First-principles data

crystal & symmetry & functional & minimum interatomic distance [Å] \\
\hline
BaSnCuSe$_3$ & P2$_1$/m, #11 & DFT (r2SCAN) & 2.424 \\